DFT results

Calculations on the gas-phase dissociation CFBr2I⁺ → CFBr2⁺ + I with ωB97M-V//ωB97X-D3(BJ) (remark: not checked against measurements) yield a dissociation energy at 0 K of 0.07 eV.

With r2SCAN, we obtain for an O atom (bonded to 1 In, 1 Ga and 2 Zn; to 1 Ga and 2 Zn without the defect; 3.41 Å from the defect) at interstitial H (charge +1; as a hydroxyl; nearest metals Zn at 2.3 Å, Zn at 2.4 Å, Ga at 2.5 Å, In at 2.9 Å and In at 2.9 Å) in a-InGaZnO (In:Ga:Zn = 2:1:3) (remark: not checked against measurements; a learned potential made the glass; without the cell's charged background, about 0.2 eV higher per unit of positive charge; with the core hole its sign may differ) an O 1s binding energy shift in the initial-state approximation, relative to the O mean in the pristine film of 0.35 eV and a ΔEB(O 1s, initial state) with respect to the same site in the defect-free cell of -0.01 eV.

Calculations on the aqueous half-reaction [Ce(SO4)2(H2O)5] + H2O + e⁻ ⇌ [Ce(SO4)2(H2O)6]⁻ (ligand, in any protonation state: sulfate) with PBE0-D3(BJ)/SMD//B3LYP-D4 with 12 explicit outer waters (remark: the method's mean absolute error on like measurements is 0.19 V) yield an E° vs SHE of 1.77 V.

With r2SCAN, we obtain for molecular O₂ at an interstitial site in a-Ga-Zn-O (Ga:Zn atomic ratio 1:5) (remark: a learned potential made the glass; not checked against measurements, and a related check on crystals missed) a standard deviation of the transition level ε(0/-2) over void-adjacent sites of 0.18 eV, a standard deviation of the transition level ε(0/-1) over void-adjacent sites of 0.19 eV and a standard deviation of the transition level ε(-1/-2) over void-adjacent sites of 0.23 eV.

With r2SCAN on r2SCAN+rVV10 geometries, we obtain for the reaction Si-O + H2 → Si-H + H-O of one molecule with one Si-O bond in amorphous SiO₂ (OH/Si = 1/6, modeled as Si₃₆O₇₅H₆) (one typical bond, r = 1.61 Å, θ(Si–O–Si) = 134°, nearest neighbors of attacked Si: 4 O, of leaving O: 2 Si) (remark: not checked against measurements; the glass is a bond-switching model) an energy of the molecular precursor state relative to the gas-phase molecule plus the empty glass of -0.01 eV.

Calculations on the gas-phase reaction ZnMe(SH) → ZnMe + SH with a collision-limit estimate on CCSD(T)//PBE0-D3(BJ) (remark: not checked against measurements) yield a log10 of the upper-bound first-order rate constant (s⁻¹) in the high-pressure limit at 200 °C of -24.2, a log10 of the upper-bound first-order rate constant (s⁻¹) in the high-pressure limit at 300 °C of -17.0 and a log10 of the upper-bound first-order rate constant (s⁻¹) in the high-pressure limit at 400 °C of -12.0.

With HSE06 (partly with r2SCAN force constants) + T-matrix and Boltzmann transport, we obtain for a substitutional Si impurity at the N site (SiN) in BN in F4̄3m, No. 216 (q = -1, defect density 1×10²⁰ cm⁻³, without phonon-carrier scattering) (remark: the same calculation in r2SCAN missed its lab check on dopants that give free carriers; the defect's scattering is probably a little low) a lattice thermal conductivity reduction at 300 K of 43 % and an increase in thermal resistivity at 300 K of 0.82 m K/kW.

With r2SCAN+rVV10, we obtain for NbCl₅ on clean anatase TiO₂(101) (intact molecule, surface coverage 0.86 nm^-2) (remark: at best metastable, as a reacted form is lower in r2SCAN+rVV10) a substrate deformation energy E_def,sub of 1.87 eV, an adsorbate contribution to the deformation energy of 2.10 eV, an interaction energy between the distorted adsorbate and distorted surface of -6.01 eV, a nonlocal vdW term of the adsorption energy of -0.62 eV, a ΔZPE of adsorption of 0.03 eV and a harmonic wavenumber of the highest-frequency adsorbate mode of 421 1/cm.

With r2SCAN-D4//ωB97X-D3(BJ), we obtain for gaseous SiPhCl2 (name: dichloro(phenyl)silicon) (remark: not checked against measurements) an ionisation energy (vertical) of 7.89 eV, an AIE of 6.87 eV, an E(neutral) − E(anion) with both at the neutral equilibrium geometry of 1.40 eV, an AEA of 2.12 eV and a vertical detachment energy of the anion of 2.95 eV.

Calculations on Cs adatom on free-standing 1H-WSe₂ monolayer with a W monovacancy with RPBE on r2SCAN+rVV10 geometries (remark: the same calculation in r2SCAN+rVV10 missed its lab check) yield an E_ads at the most favorable site, referenced to the isolated atom, positive for binding of 2.30 eV, an ETS − E_free atom for penetration through the sheet of 3.12 eV, a ΔE at the most stable site, relative to an adatom on the defect-free sheet of -1.68 eV and an energy of the penetration transition state referenced to the adatom on the pristine sheet of 3.75 eV.

Calculations on the reaction MoCl5 → MoCl4* + Cl* at a full inhibitor layer of pentanenitrile (bound by BuCN → C5H8N* + ½ H2; 2.6 per nm²), less one molecule per cell, on bare Mo(110) surface (1.54 nm² supercell) with rev-vdW-DF2//r2SCAN+rVV10 (remark: not checked against measurements) yield a transition-state level, with the zero of energy at the separated reactants of -5.36 eV, a barrier height measured from the adsorbed state of 0.18 eV and a ΔE_rxn (separated reactants → adsorbed products) of -5.68 eV.

With RPBE on rescaled rev-vdW-DF2 geometries, we obtain for Al in place of one Co atom 3.0 Å below the Co/Si-terminated CoSi(100) surface (remark: the same calculation in rev-vdW-DF2 missed its lab check on pure metals) a seg. energy (ref. like site at depth 4.3 Å, negative favors this site) of -0.38 eV.